Calculated properties

compound, symmetry, theory, cell volume per atom [Å³/atom]
tetragonal Gd₄Ni₃Bi₈, P4̄m2, r2SCAN meta-GGA, 25.8